Computed values

| Compound | System | Theory | Remark | Result |
|---|---|---|---|---|
| hydroxylated w-ZnO(0001) with 5.6 bridging OH nm⁻² | reaction [C4H9S]* + Hf(NMe2)4 → NMe2* + [C4H9S]Hf(NMe2)3 (Hf(NMe2)4 = tetrakis(dimethylamido)hafnium) at a full inhibitor layer of butanethiol (bound by BuSH + OH* → C4H9S* + H2O; 5.5 per nm²), 1.44 nm² surface unit cell, gas-phase pressure of 10 Pa | transition-state theory on optB88-vdW//r²SCAN+rVV10 | not checked against measurements; from a constrained structure, not a true saddle; the polar slab has an unscreened field; with estimated vibrations | Arrhenius activation energy of the reaction from the adsorbed state (250 °C) 7.25 eV; log10 of the rate constant of the reaction from the adsorbed state in s⁻¹ (250 °C) -62.1; log10 of the reaction probability per collision (250 °C) -75.0 |
| amorphous Si3N4 with 4.3×10¹⁴ cm⁻² NH2 and 4.3×10¹⁴ cm⁻² NH | reaction C11H19O2* + H2O → Hthd + OH* at a full inhibitor layer of 2,2,6,6-tetramethyl-3,5-heptanedione (enol) (bound by Hthd + NH2* → C11H19O2* + NH3; 1.7 per nm²), 1.16 nm² surface unit cell, gas-phase pressure of 10 Pa | transition-state theory on r²SCAN+rVV10 | this method missed its lab check on layers' densities and losses; crowded by its periodic images; its edge-sharing tetrahedra may be unusually reactive; one patch of a glass that a learned potential made; the slab has a lower form | Arrhenius activation energy of the reaction from the adsorbed state (250 °C) 0.80 eV; log10 of the prefactor of the reaction from the adsorbed state in s⁻¹ (250 °C) 10.8; log10 of the rate constant of the reaction from the adsorbed state in s⁻¹ (250 °C) 3.1 |